Computed values

Crystal; Case; Theory; Remark; Result
the reaction BH2F* → BHF* + H* on Ru(0001); -; optB88-vdW//rev-vdW-DF2; "the same calculation in rev-vdW-DF2 missed its lab check; a bond is so stretched that an adsorbate may be little more than its pieces; a reactant or product has no intact minimum"; activation energy (E_a) relative to the adsorbed reactant state 0.09 eV
CH2NC(CH3)NC(a) → CHNC(CH3)NC(a) + H(a) on the Rh(111) facet; -; rev-vdW-DF2; this method missed its lab check; activation energy (E_a) relative to the adsorbed reactant state 0.37 eV
the reaction BHBr2* → BBr2* + H* on Mo(110); -; RPBE//rev-vdW-DF2; "only an estimate, as no saddle converged; a reactant or product has no intact minimum; further bonds break past the saddle"; "activation energy (E_a) relative to the adsorbed reactant state 0.53 eV; transition-state energy relative to the gas-phase reactant -1.21 eV"
the reaction Al(CH3)2* → Al(CH3)* + CH3* on Al-terminated RuAl(100); -; optB88-vdW//rev-vdW-DF2; the same calculation in rev-vdW-DF2 missed its lab check; activation energy (E_a) relative to the adsorbed reactant state 0.55 eV
reaction Ir(EtCp)(cod)* → Ir(cyclo[CCH2CH2CHCHCH2CH2CH])(EtCp)* + H* on Ir(111) precovered with 5.0 O per nm²; 1.61 nm² cell, cod: 1,5-cyclooctadiene; optB88-vdW//rev-vdW-DF2; "the same calculation in rev-vdW-DF2 missed its lab check on clean surfaces' barriers; the barrier may be too high, as the path starts above the reactants' lowest state"; "activation energy (E_a) relative to the adsorbed reactant state 1.01 eV; transition-state energy relative to that on the clean surface, both referenced to the gas phase 0.22 eV"